compound	symmetry	theory	surface energy σ [J m⁻²]
B82-Zr2Al(10-10) surface	P63/mmc	DFT (r2SCAN)	1.95
orthorhombic ScTi5N3(301) surface	Pmn21	DFT (r2SCAN)	2.55